Simulation summary

Ag2SbF8 (space group C2/m), (001) surface, 8.8 Å film by r²SCAN -> γ_surf 0.22 J/m2
cubic CaCu3Ir4O12 (space group Im-3), gallium-on-copper substitution, 1 of 6 replaced by optB86b-vdW -> density of states N(E) averaged over approximately EF ± 0.4 eV 0.580 states/eV per atom